Computed values

## SnO2 (P42/nmc), on the lattice of ZrO2
DFT (PBE) results
average nearest-neighbour interatomic distance: 2.064 angstrom
mean distance between the tin site and the 4 closest atoms: 2.064 angstrom

## orthorhombic ordered ZrSn<sub>0.5</sub>Si<sub>0.5</sub>O<sub>4</sub> (Pmmm), same cell size and shape as Ge<sub>2</sub>SnSiO<sub>8</sub>
DFT (PBEsol) results
average nearest-neighbour interatomic distance: 1.856 angstrom
mean distance between the zirconium site and the 6 closest atoms: 1.988 angstrom

## trigonal CdSc<sub>4</sub>Te<sub>7</sub> (P-3m1), same cell size and shape as GeSc<sub>4</sub>Te<sub>7</sub>
rev-vdW-DF2 results
average nearest-neighbour interatomic distance: 2.892 angstrom
mean distance between the cadmium site and the 6 closest atoms: 3.008 angstrom

## In2GaAlN4 (I-4), +3% shear strain between [100] and [001]
DFT (PBEsol) results
average nearest-neighbour interatomic distance: 1.967 angstrom
shortest N nearest-neighbour distance: 1.890 angstrom
longest center-to-vertex distance in the N coordination polyhedron: 2.164 angstrom

## tetragonal GaSr<sub>2</sub>VO<sub>6</sub> (P4/mmm), same cell size and shape as ScSr<sub>2</sub>VO<sub>6</sub>
DFT (PBE) results
average nearest-neighbour interatomic distance: 2.100 angstrom
mean distance between the gallium site and the 6 closest atoms: 2.049 angstrom

## rhombohedral Hf<sub>6</sub>NbC<sub>4</sub>N<sub>3</sub> (R3m), +2% equibiaxial strain in (11-20), other strain components zero
r2SCAN meta-GGA results
average nearest-neighbour interatomic distance: 2.284 angstrom
shortest Hf nearest-neighbour distance: 2.222 angstrom
longest center-to-vertex distance in the Hf coordination polyhedron: 2.410 angstrom

## orthorhombic HfVSi<sub>2</sub> (Cmmm), same cell size and shape as TiVSi<sub>2</sub>
DFT (PBE) results
average nearest-neighbour interatomic distance: 2.492 angstrom
mean distance between the hafnium site and the 12 closest atoms: 2.787 angstrom

## cubic Li<sub>2</sub>InSn (Fm-3m), same cell size and shape as Li<sub>2</sub>InPb
DFT (PBEsol) results
average nearest-neighbour interatomic distance: 2.965 angstrom
mean distance between the tin site and the 8 closest atoms: 2.965 angstrom

## hexagonal CaPd<sub>5</sub> (P6/mmm), +1.6% equibiaxial strain in (0001), other strain components zero
DFT (PBEsol) results
average nearest-neighbour interatomic distance: 2.743 angstrom
shortest Ca nearest-neighbour distance: 3.084 angstrom
longest center-to-vertex distance in the Ca coordination polyhedron: 3.455 angstrom

## SrZrTe6, sheet, +1.2% biaxial strain in its plane
DFT (PBEsol) results
average nearest-neighbour interatomic distance: 3.083 angstrom
geometric thickness (center to center of the outermost atoms): 9.089 angstrom
shortest Zr nearest-neighbour distance: 2.940 angstrom
longest center-to-vertex distance in the Zr coordination polyhedron: 3.209 angstrom

## TaSeS, sheet
DFT (PBE) results
average nearest-neighbour interatomic distance: 2.524 angstrom
geometric thickness (center to center of the outermost atoms): 3.232 angstrom
cell parameter a: 3.407 angstrom
mean distance between the tantalum site and the 6 closest atoms: 2.547 angstrom

## WMoTe4 (Pmmn), +1.5% uniaxial strain along [001], other dimensions held
rVV10 results
average nearest-neighbour interatomic distance: 2.769 angstrom
shortest Mo nearest-neighbour distance: 2.767 angstrom
longest center-to-vertex distance in the Mo coordination polyhedron: 2.782 angstrom

## Au2Ag3In5Sn2 (Cm), +2% biaxial strain in the (001) plane, other dimensions held
DFT (PBEsol) results
average nearest-neighbour interatomic distance: 2.872 angstrom
shortest Sn nearest-neighbour distance: 2.907 angstrom
longest center-to-vertex distance in the Sn coordination polyhedron: 3.594 angstrom

## Bi<sub>2</sub>Sb<sub>4</sub>Se<sub>3</sub>Te<sub>6</sub>, two-dimensional crystal, +4% in-plane biaxial strain
DFT (PBE) results
average nearest-neighbour interatomic distance: 3.028 angstrom
geometric thickness (center to center of the outermost atoms): 6.958 angstrom
shortest Se nearest-neighbour distance: 3.073 angstrom
longest center-to-vertex distance in the Se coordination polyhedron: 3.174 angstrom

## rhombohedral La<sub>2</sub>FeAlO<sub>6</sub> (R-3), +3% equibiaxial strain in (0001), other strain components zero
DFT (PBEsol) results
average nearest-neighbour interatomic distance: 2.038 angstrom
shortest La nearest-neighbour distance: 2.472 angstrom
longest center-to-vertex distance in the La coordination polyhedron: 3.053 angstrom

## hexagonal MoP, +3.6% axial strain along [11-20] at fixed cross-section
DFT (PBE) results
average nearest-neighbour interatomic distance: 2.474 angstrom
shortest P nearest-neighbour distance: 2.474 angstrom
longest center-to-vertex distance in the P coordination polyhedron: 2.493 angstrom

## tetragonal Sn<sub>3</sub>CdO<sub>4</sub> (P4mm), same cell size and shape as Sn<sub>3</sub>MgO<sub>4</sub>
rVV10 results
average nearest-neighbour interatomic distance: 2.238 angstrom
mean distance between the cadmium site and the 4 closest atoms: 2.214 angstrom

## ordered Zn<sub>0.5</sub>Cd<sub>0.5</sub>PS<sub>3</sub>, two-dimensional crystal, -2% in-plane biaxial strain
DFT (PBE) results
average nearest-neighbour interatomic distance: 2.161 angstrom
geometric thickness (center to center of the outermost atoms): 3.362 angstrom
shortest S nearest-neighbour distance: 2.042 angstrom
longest center-to-vertex distance in the S coordination polyhedron: 2.042 angstrom

## WMoS4, sheet, +2.25% biaxial strain in its plane
DFT (PBEsol) results
average nearest-neighbour interatomic distance: 2.408 angstrom
geometric thickness (center to center of the outermost atoms): 3.079 angstrom
shortest S nearest-neighbour distance: 2.405 angstrom
longest center-to-vertex distance in the S coordination polyhedron: 2.417 angstrom

## A-type Y2O3 (P-3m1), +3% shear strain between [11-20] and [0001]
DFT (PBEsol) results
average nearest-neighbour interatomic distance: 2.248 angstrom
shortest O nearest-neighbour distance: 2.185 angstrom
longest center-to-vertex distance in the O coordination polyhedron: 2.591 angstrom

## monoclinic Pt<sub>2</sub>CuAl<sub>5</sub> (Pm), +3% equibiaxial strain in (010), other strain components zero
r2SCAN meta-GGA results
average nearest-neighbour interatomic distance: 2.618 angstrom
shortest Cu nearest-neighbour distance: 2.673 angstrom
longest center-to-vertex distance in the Cu coordination polyhedron: 3.018 angstrom

## NbWS<sub>4</sub>, two-dimensional crystal, +1.2% in-plane biaxial strain
DFT (PBE) results
average nearest-neighbour interatomic distance: 2.439 angstrom
geometric thickness (center to center of the outermost atoms): 3.111 angstrom
shortest Nb nearest-neighbour distance: 2.467 angstrom
longest center-to-vertex distance in the Nb coordination polyhedron: 2.498 angstrom

## As2S2Te (I41md), on the lattice of Sb2S2Te
r²SCAN+D3(BJ) results
average nearest-neighbour interatomic distance: 2.375 angstrom
mean distance between the arsenic site and the 2 closest atoms: 2.281 angstrom

## Pb2FeNbO6 (Amm2), on the lattice of Ba2FeNbO6
DFT (PBE) results
average nearest-neighbour interatomic distance: 2.031 angstrom
mean distance between the lead site and the 12 closest atoms: 2.926 angstrom